Simulation summary

zinc-blende cadmium sulphide [F-43m] by HSE06 -> computed minimum direct band gap 1.735 eV [measured: band gap = 2.4 eV (sphalerite)]